DFT results

crystal	symmetry	case	theory	remark	result
SmTh₃N₄	Pm3̄m, no. 221	(100) surface plane, slab: large	RPBE	-	energy of hydrogen adsorption with the revised Perdew–Burke–Ernzerhof (RPBE) functional -0.39 eV; energy of sulfur adsorption with the revised Perdew–Burke–Ernzerhof (RPBE) functional -2.19 eV; DFT-RPBE ΔΔE_ads(H − S) 1.80 eV
TiWNi₆	P6̄m2, no. 187	(0001) surface plane	RPBE	-	energy of hydrogen adsorption with the revised Perdew–Burke–Ernzerhof (RPBE) functional -0.61 eV
Fe₅SiB₂	I4/mcm, no. 140	(001) surface plane	RPBE	-	energy of hydrogen adsorption with the revised Perdew–Burke–Ernzerhof (RPBE) functional -0.23 eV; energy of sulfur adsorption with the revised Perdew–Burke–Ernzerhof (RPBE) functional -2.02 eV; DFT-RPBE ΔΔE_ads(H − S) 1.79 eV
CsTl₃Bi₂	C2/m, no. 12	(201) surface plane	RPBE	relaxed again to a c axis 8% longer than its try's	energy of hydrogen adsorption with the revised Perdew–Burke–Ernzerhof (RPBE) functional 0.35 eV
MgIn3	Pm-3m	(111) surface	RPBE	relaxed again to a volume 9% larger than its try's	energy of hydrogen adsorption with the revised Perdew–Burke–Ernzerhof (RPBE) functional 0.48 eV; RPBE adsorption energy of OH -0.43 eV; DFT-RPBE adsorption energy of atomic hydrogen minus that of OH 0.90 eV
GdCuSn	P63mc	(10-12) surface	RPBE	-	energy of hydrogen adsorption with the revised Perdew–Burke–Ernzerhof (RPBE) functional -0.82 eV; energy of sulfur adsorption with the revised Perdew–Burke–Ernzerhof (RPBE) functional -2.78 eV; DFT-RPBE ΔΔE_ads(H − S) 1.95 eV
La₂Cu₂Ga	Immm, no. 71	(001) surface plane	RPBE	-	energy of hydrogen adsorption with the revised Perdew–Burke–Ernzerhof (RPBE) functional -0.52 eV; RPBE adsorption energy of OH -2.04 eV; DFT-RPBE adsorption energy of atomic hydrogen minus that of OH 1.52 eV
GeAsSe	Pnna, no. 52	(001) surface plane	RPBE	-	energy of hydrogen adsorption with the revised Perdew–Burke–Ernzerhof (RPBE) functional 1.38 eV
NdFe₁₂B₆	R3̄m, no. 166	(022̄1) surface plane	RPBE	-	energy of hydrogen adsorption with the revised Perdew–Burke–Ernzerhof (RPBE) functional -0.62 eV; RPBE adsorption energy of OH -1.25 eV; DFT-RPBE adsorption energy of atomic hydrogen minus that of OH 0.63 eV
HfZr3N4	Pm-3m	(100) surface, slab: large	RPBE	-	energy of hydrogen adsorption with the revised Perdew–Burke–Ernzerhof (RPBE) functional -0.25 eV
CeNi₂Cu₂Al	Cmmm, no. 65	(110) surface plane	RPBE	-	energy of hydrogen adsorption with the revised Perdew–Burke–Ernzerhof (RPBE) functional -0.65 eV; energy of sulfur adsorption with the revised Perdew–Burke–Ernzerhof (RPBE) functional -2.63 eV; DFT-RPBE ΔΔE_ads(H − S) 1.97 eV
Y₃RhGa₃	C2/m, no. 12	(201̄) surface plane	RPBE	-	energy of hydrogen adsorption with the revised Perdew–Burke–Ernzerhof (RPBE) functional -0.49 eV; RPBE adsorption energy of NH₂ -0.98 eV; DFT-RPBE adsorption energy of atomic hydrogen minus that of NH₂ 0.49 eV
ScMoB₄	Immm, no. 71	(112) surface plane	RPBE	-	energy of hydrogen adsorption with the revised Perdew–Burke–Ernzerhof (RPBE) functional -0.76 eV; energy of sulfur adsorption with the revised Perdew–Burke–Ernzerhof (RPBE) functional -2.09 eV; DFT-RPBE ΔΔE_ads(H − S) 1.33 eV
MgZnS₂	Pna2₁, no. 33	-	RPBE	-	energy of hydrogen adsorption with the revised Perdew–Burke–Ernzerhof (RPBE) functional 1.79 eV
CaCu₂Sn₂	C2/m, no. 12	(401̄) surface plane	RPBE	-	energy of hydrogen adsorption with the revised Perdew–Burke–Ernzerhof (RPBE) functional 0.386 eV; RPBE adsorption energy of CO -0.53 eV; DFT-RPBE adsorption energy of atomic hydrogen minus that of CO 0.92 eV
stannite Cu2HgSnSe4	I-42m	(001) surface	RPBE	relaxed again to a volume 10% larger than its try's	energy of hydrogen adsorption with the revised Perdew–Burke–Ernzerhof (RPBE) functional 0.77 eV
Be (beryllium)	P6₃/mmc, no. 194	(0001) surface plane	RPBE	-	energy of hydrogen adsorption with the revised Perdew–Burke–Ernzerhof (RPBE) functional -0.40 eV; RPBE adsorption energy of OH -0.85 eV; DFT-RPBE adsorption energy of atomic hydrogen minus that of OH 0.46 eV
TiNb₂C₃	Immm, no. 71	slab: large	RPBE	-	energy of hydrogen adsorption with the revised Perdew–Burke–Ernzerhof (RPBE) functional 0.17 eV; RPBE adsorption energy of OH -0.081 eV; DFT-RPBE adsorption energy of atomic hydrogen minus that of OH 0.25 eV
YPd₈Au₂	C2/m, no. 12	-	RPBE	-	energy of hydrogen adsorption with the revised Perdew–Burke–Ernzerhof (RPBE) functional -0.55 eV; energy of sulfur adsorption with the revised Perdew–Burke–Ernzerhof (RPBE) functional -1.393 eV; DFT-RPBE ΔΔE_ads(H − S) 0.85 eV
Au₂TlSb₂	C2/m, no. 12	(201̄) surface plane	RPBE	relaxed again to a c axis 16% longer than its try's	energy of hydrogen adsorption with the revised Perdew–Burke–Ernzerhof (RPBE) functional 0.58 eV; energy of sulfur adsorption with the revised Perdew–Burke–Ernzerhof (RPBE) functional 0.13 eV; DFT-RPBE ΔΔE_ads(H − S) 0.45 eV
Zr2Au3	P4/nmm	(110) surface	RPBE	-	energy of hydrogen adsorption with the revised Perdew–Burke–Ernzerhof (RPBE) functional -0.78 eV; RPBE adsorption energy of OH -1.888 eV; DFT-RPBE adsorption energy of atomic hydrogen minus that of OH 1.10 eV
NbGaGe	Cmcm, no. 63	(010) surface plane	RPBE	-	energy of hydrogen adsorption with the revised Perdew–Burke–Ernzerhof (RPBE) functional 0.08 eV
epsilon-Cu3Sn	Cmcm	(010) surface	RPBE	-	energy of hydrogen adsorption with the revised Perdew–Burke–Ernzerhof (RPBE) functional -0.13 eV
Ruddlesden-Popper Sr₃Fe₂O₆	-	(001) surface plane	RPBE	-	energy of hydrogen adsorption with the revised Perdew–Burke–Ernzerhof (RPBE) functional -0.24 eV
SrIrGa₃	Cmcm, no. 63	(110) surface plane	RPBE	-	energy of hydrogen adsorption with the revised Perdew–Burke–Ernzerhof (RPBE) functional -0.13 eV
PtGaSn	P4/nmm, no. 129	(101) surface plane	RPBE	-	energy of hydrogen adsorption with the revised Perdew–Burke–Ernzerhof (RPBE) functional 0.07 eV; RPBE adsorption energy of OH 0.15 eV; DFT-RPBE adsorption energy of atomic hydrogen minus that of OH -0.08 eV
Mg₇Ag₂	P3̄m1, no. 164	(112̄0) surface plane	RPBE	-	energy of hydrogen adsorption with the revised Perdew–Burke–Ernzerhof (RPBE) functional -0.02 eV
Rb₂TiO₃ (rubidium metatitanate)	Cmce, no. 64	(010) surface plane	RPBE	relaxed again to a volume 10% larger than its try's	energy of hydrogen adsorption with the revised Perdew–Burke–Ernzerhof (RPBE) functional 0.95 eV
Ti₄GeN₂	Cmcm, no. 63	(130) surface plane	RPBE	-	energy of hydrogen adsorption with the revised Perdew–Burke–Ernzerhof (RPBE) functional -1.08 eV
SrCaAg2	Pmma	(010) surface, slab: large	RPBE	-	energy of hydrogen adsorption with the revised Perdew–Burke–Ernzerhof (RPBE) functional -0.369 eV
La3Sn4	Cmcm	(010) surface	RPBE	-	energy of hydrogen adsorption with the revised Perdew–Burke–Ernzerhof (RPBE) functional -0.05 eV; RPBE adsorption energy of OH -1.40 eV; DFT-RPBE adsorption energy of atomic hydrogen minus that of OH 1.35 eV
Li₇Mg₆	R3̄m, no. 166	(112̄0) surface plane	RPBE	-	energy of hydrogen adsorption with the revised Perdew–Burke–Ernzerhof (RPBE) functional -0.52 eV